Crystal & Case & Theory & Remark & Polarization along the film normal for the mid-film structure at zero electric field, with respect to cubic fluorite [μC cm⁻²] & Dielectric displacement at the film centre [μC cm⁻²] & out-of-plane strain at the film centre with respect to bulk constrained to the same in-plane lattice [%] & Bulk value of the average out-of-plane cation–anion polar shift [Å] \\
\hline
(111)-oriented polar orthorhombic Hf₀.₅Zr₀.₅O₂ (space group Pca2_1) between short-circuited (0001)-oriented ruthenium electrodes & 6 cation planes thick, ordered alloy, hcp Ru strained to fit the film, abrupt single-domain model, polarization counted from cubic fluorite, with Al in place of all the outermost cations and 1/2 O removed for each outermost cation at its top interface, polarized away from the top interface & r2SCAN+rVV10 & not checked against measurements & 32.8 & 32.9 & 0.1 & 0.17 \\